Simulation summary

The (101) surface plane of tungsten digermanide (WGe2) (#139) (9.2 Å slab) was studied in hybrid DFT (HSE06), where its DOS near E_F (about ±0.2 eV) equals 0.307 states/eV per atom.

Within Stillinger-Weber (force field), Cd3ZnSe3Te (#8) is found to have a cell volume per atom of 28 A^3/atom.

Cd substituting for Cu in CuInTe2 (Pmn21) (1 in 8) was studied in vdW-DF2 (remark: doubtful: it includes the strain energy of another functional's geometry), where its substitutional energy equals -0.3 eV.

Fe5AlSi4 (#123) was studied in hybrid DFT (HSE06), where its DOS near E_F (about ±0.2 eV) equals 0.126 states/eV per atom.

A neutral vacant Ge site (next to 1 Ge and 3 Si) in Ge4Si9C (#8) (supercell size: 28 atoms, reference: pure elements) was studied in mBEEF (remark: doubtful: it includes the strain energy of another functional's geometry), where its E_f equals 3.1 eV.

Within hybrid DFT (HSE06), Mg2Cd3S5(11-20) (#166) (3.8 Å slab) (remark: doubtful: it includes the strain energy of another functional's geometry) is found to have a surface energy per unit area of 0.5 J/m2.

Cd2ZnSeTe2 (#8) was studied in hybrid DFT (HSE06), where its calculated minimum direct energy gap equals 1.563 eV.

Cd2Hg3Te5 (#44) was studied in PBEsol+D3, where its calculated band gap equals 0.0 eV.

Pt4Ni3Sn (I4/mmm) was studied in AM05 (remark: doubtful: it includes the strain energy of another functional's geometry), where its enthalpy of formation equals -0.2 eV per atom.

Within r²SCAN+D3(BJ)-ATM+SOC, a neutral P-on-As antisite in InB3P2As2 (Amm2) (72-atom cell) is found to have a DOS near E_F (about ±0.4 eV) of 0.037 states/eV per atom.

Within rMS-RPBEl, NdCo2B2(100) (#139) (3.5 Å slab) (remark: doubtful: it includes the strain energy of another functional's geometry) is found to have a surface energy per unit area of 2.7 J/m2.

Se substituting for O (next to 2 Ru and 1 W) in RuWO5 (Amm2) (1 in 20) was studied in AM05 (remark: doubtful: the cells may differ in a second way, such as a distortion that only some of them made, so their differences needn't come from the stated change), where its DOS near E_F (about ±0.4 eV) equals 0.244 states/eV per atom.

NiPt(001) (#141) (9.5 Å slab) was studied in hybrid DFT (HSE06), where its net magnetic moment μ equals 0.7 μB per atom.

Within MEAM (force field), Co4Ni(100) (#12) (7.1 Å slab) is found to have a surface energy per unit area of 2.0 J/m2.

A neutral S-on-Se antisite (site 2 of 2) in W3ReS4Se4 (#25) (24-atom supercell) was studied in hybrid DFT (HSE06), where its DOS near E_F (about ±0.4 eV) equals 0.105 states/eV per atom, its spin polarization P close to the Fermi level equals 21.02 %, its cell spin magnetic moment equals 1.148 Bohr magnetons and its largest on-site spin moment equals 0.456 Bohr magnetons.

Mg14InGa (P4/mmm) was studied in optB86b-vdW (remark: doubtful), where its DOS near E_F (about ±0.4 eV) equals 0.387 states/eV per atom.